DFT results

Within r2SCAN+rVV10 with HSE06's edges, Pd₅InTe₂ (I4/mmm, #139) (partner: SrTiO3(001)) is found to have an n-type Schottky barrier height on SrTiO₃(001) (r2SCAN+rVV10 with HSE06 band edges) of 1.55 eV and a p-type Schottky barrier height on SrTiO₃(001) (r2SCAN+rVV10 with HSE06 band edges) of 1.81 eV.